DFT results

| Formula | Space group | Case | Method | Remark | Result |
|---|---|---|---|---|---|
| lithium peroxide (LiO) | P6̄m2 | +1.5% [0001]/[112̄0] shear strain | HSE06+BSE | - | Eb^exc of the direct-exciton ground state 2.580 eV |
| Ni₃Cu₂Ge | Cmmm | - | PBEsol | - | lowest optical phonon frequency at Γ (imaginary shown as negative) 135.1 cm^-1 |
| B₃P₂Sb | Imm2 | +3.6% strain applied along the [100] axis | PET-OMat-S (machine-learned potential) | - | atomic volume 14 Å³ per atom |
| ordered Mg₀.₅Cd₀.₅Te | Pm | - | r2SCAN | - | a-axis lattice constant 7.968 Å; unit-cell edge length b 4.675 Å; lattice parameter c 7.992 Å; ρ 4.617 g/cm^3; avg. NN distance rNN 2.817 Å; β angle of the conventional unit cell 108.8 deg |
| ordered GaTeBr₀.₅I₀.₅ | Cm | - | HSE06+D3 | - | computed energy gap 1.8 eV |
| Y6BiO12 | R-3 | - | r2SCAN+SOC | - | atomic volume 14 Å³ per atom |
| Pt₄Al₇Sn | P4̄3m | - | r2SCAN-L | doubtful | average DOS within approximately ±0.4 eV of the Fermi level 0.381 states/eV per atom |
| ZnCo₃Ge₂ | P6/mmm | - | HSE03 | - | average DOS within approximately ±0.2 eV of the Fermi level 0.220 states/eV per atom; spin polarization near the Fermi level -22.00 %; largest atomic spin magnetic moment 1.476 Bohr magnetons |